Computed values

We ran an optimally tuned hybrid (PBE-based, with a spin-orbit correction) on rhombohedral CaBi2Se4 in No. 166 and found that its min. direct gap minus Eg (optimally tuned hybrid DFT) is 0.00 eV.
We ran an optimally tuned hybrid (PBE-based, with a spin-orbit correction) on monoclinic Ba3Si2As4 in No. 15 and found that its min. direct gap minus Eg (optimally tuned hybrid DFT) is 0.11 eV.
We ran an optimally tuned hybrid (PBE-based, with a spin-orbit correction) on tetragonal AgZn2GaSe4 in No. 121 and found that its min. direct gap minus Eg (optimally tuned hybrid DFT) is 0.00 eV.
When trigonal Sc2O2S in No. 164 is calculated with an optimally tuned hybrid (PBE-based), the min. direct gap minus Eg (optimally tuned hybrid DFT) is 0.71 eV, the tuned SR EXX fraction is 29.8 % and the Wannier spread Ω of the orbital used for tuning is 2.12 Å².
We ran an optimally tuned hybrid (PBE-based, with a spin-orbit correction) on fergusonite YNbO4 in C2/c and found that its min. direct gap minus Eg (optimally tuned hybrid DFT) is 0.13 eV.
We ran an optimally tuned hybrid (PBE-based, with a spin-orbit correction) on tetragonal MgZn3Te4 in No. 121 and found that its min. direct gap minus Eg (optimally tuned hybrid DFT) is 0.00 eV.
We ran an optimally tuned hybrid (PBE-based, with a spin-orbit correction) on brownmillerite Sr2In2O5 and found that its min. direct gap minus Eg (optimally tuned hybrid DFT) is 0.00 eV.
We ran an optimally tuned hybrid (PBE-based, with a spin-orbit correction) on tetragonal MgHgSn2P4 in No. 82 and found that its min. direct gap minus Eg (optimally tuned hybrid DFT) is 0.00 eV.
We ran an optimally tuned hybrid (PBE-based, with a spin-orbit correction) on orthorhombic Ca5Ga6O14 in No. 36 and found that its min. direct gap minus Eg (optimally tuned hybrid DFT) is 0.00 eV.
We ran an optimally tuned hybrid (PBE-based, with a spin-orbit correction) on TlCaZrF7 in Cmcm and found that its min. direct gap minus Eg (optimally tuned hybrid DFT) is 0.05 eV.
We ran an optimally tuned hybrid (PBE-based, with a spin-orbit correction) on orthorhombic BaYCuS3 in No. 63 and found that its min. direct gap minus Eg (optimally tuned hybrid DFT) is 0.29 eV.
We ran an optimally tuned hybrid (PBE-based, with a spin-orbit correction) on RbLa2Ti2TaO10 in P4mm and found that its min. direct gap minus Eg (optimally tuned hybrid DFT) is 0.04 eV.
We ran an optimally tuned hybrid (PBE-based, with a spin-orbit correction) on TlCaPO4·6H2O in Pmn21 and found that its min. direct gap minus Eg (optimally tuned hybrid DFT) is 0.09 eV.
When ScGaO3 in C2/m is calculated with an optimally tuned hybrid (PBE-based, with a spin-orbit correction), the min. direct gap minus Eg (optimally tuned hybrid DFT) is 0.00 eV.
We ran an optimally tuned hybrid (PBE-based, with a spin-orbit correction) on hexagonal Ca2Mg2CuP3 in No. 194 and found that its min. direct gap minus Eg (optimally tuned hybrid DFT) is 1.15 eV.
We ran an optimally tuned hybrid (PBE-based, with a spin-orbit correction) on half-Heusler NbRuSb in No. 216 and found that its min. direct gap minus Eg (optimally tuned hybrid DFT) is 1.04 eV.
When monoclinic Mg3TeSe2 in No. 9 is calculated with an optimally tuned hybrid (PBE-based, with a spin-orbit correction), the min. direct gap minus Eg (optimally tuned hybrid DFT) is 0.00 eV.
We ran an optimally tuned hybrid (PBE-based) on orthorhombic NdTbS3 in No. 62 (remark: 4f levels left out) and found that its min. direct gap minus Eg (optimally tuned hybrid DFT) is 0.00 eV, its tuned SR EXX fraction is 30.4 % and its Wannier spread Ω of the orbital used for tuning is 2.48 Å².
When Cu2BeSnS4 in I-42m is calculated with an optimally tuned hybrid (PBE-based, with a spin-orbit correction), the min. direct gap minus Eg (optimally tuned hybrid DFT) is 0.00 eV.
We ran an optimally tuned hybrid (PBE-based) on BaNdGaO4 in I4mm (remark: 4f levels left out) and found that its min. direct gap minus Eg (optimally tuned hybrid DFT) is 0.12 eV, its tuned SR EXX fraction is 22.6 % and its Wannier spread Ω of the orbital used for tuning is 1.71 Å².
We ran an optimally tuned hybrid (PBE-based, with a spin-orbit correction) on 4H-SnS2 and found that its min. direct gap minus Eg (optimally tuned hybrid DFT) is 0.29 eV.
We ran an optimally tuned hybrid (PBE-based, with a spin-orbit correction) on tetragonal NaYMo2O8 in No. 82 and found that its min. direct gap minus Eg (optimally tuned hybrid DFT) is 0.02 eV.
When trigonal Mg2Al2Se5 in No. 164 is calculated with an optimally tuned hybrid (PBE-based, with a spin-orbit correction), the min. direct gap minus Eg (optimally tuned hybrid DFT) is 0.00 eV.
When orthorhombic AgInTeS in No. 24 is calculated with an optimally tuned hybrid (PBE-based, with a spin-orbit correction), the min. direct gap minus Eg (optimally tuned hybrid DFT) is 0.00 eV.